When the Os(Al) defect in corundum (alumina) (charge +2, spin 3/2, about C3 symmetry, nucleus: O with 4 Al at 1.79 to 1.98 Å, 3.81 Å from the atom with the most spin, mean of 3 alike) is calculated with PBEsol on HSE06 geometries, the isotropic ¹⁷O hyperfine constant A_iso is -1.32 MHz, the anisotropic part b of the ¹⁷O hyperfine interaction (A∥ = a_iso + 2b) is -0.57 MHz, the ¹⁷O NQCC is 2.11 MHz and the local spin population from Voronoi analysis is 0.008 electrons.
When interstitial Rh in monoclinic HfO2 (P21/c) (charge +2, spin 1/2, about Ci symmetry, nucleus: O with 4 Hf at 2.18 to 2.28 Å, 2.61 Å from the atom with the most spin, mean of 2 alike) is calculated with HSE, the isotropic ¹⁷O hyperfine constant A_iso is -40.7 MHz, the anisotropic part b of the ¹⁷O hyperfine interaction (A∥ = a_iso + 2b) is -11.7 MHz, the local spin population from Voronoi analysis is 0.074 electrons, the N_s↑ − N_s↓ in the atom's PAW sphere is 0.005 electrons and the p-orbital spin population in the atom's PAW sphere is 0.059 electrons.